With HSE06@PBE, we obtain for AlInZn2O5 (P6_3/mmc, No. 194) (biaxially strained by +1% in the (0001) plane) a calculated smallest direct gap of 3.460 eV.
Calculations on Mg2ZnO3 (P-3m1) (+1.5% biaxial strain in the (0001) plane, other dimensions held) with GW (G0W0 from PBE) yield a calculated smallest direct gap of 4.891 eV.
With HSE06@PBE, we obtain for Y2Ga5BN8 (P3m1) (at 9 GPa) a calculated smallest direct gap of 2.776 eV.
With r2SCAN, we obtain for 4H-SiC (initial symmetry P63mc) a calculated smallest direct gap of 3.778 eV. Measurements on SiC (3C, F-43m) find a smallest direct gap of 6.0 eV (298 K).
Calculations on Janus SnSSe (P3m1) with PBEsol yield a calculated smallest direct gap of 1.062 eV.
Calculations on Pb2ScSbO6 (P4/mmm, No. 123) with r2SCAN yield a calculated smallest direct gap of 2.624 eV.
Calculations on ZrSiO4 (P2_1/c, No. 14) with HSE06 yield a calculated smallest direct gap of 4.401 eV.
With LDA, we obtain for GaAl4P5 (Imm2) (on the lattice of GaAl4As5) a calculated smallest direct gap of 1.654 eV.
Calculations on LiBiO3 (R-3c) with PBE yield a calculated smallest direct gap of 0.782 eV. When LiBiO3 (Pccn) is measured, the optical gap is 1.8 eV (diffuse reflectance).
Calculations on macedonite (TiPbO3) (biaxially strained by +2% in the (001) plane) with PBE0 yield a calculated smallest direct gap of 3.863 eV.
With HSE06@PBE, we obtain for PbBeSSe (P3m1, No. 156) a calculated smallest direct gap of 1.288 eV.
With HSE06@PBE, we obtain for ordered Ba0.5Sr0.5FCl (Imma, No. 74) a calculated smallest direct gap of 7.088 eV.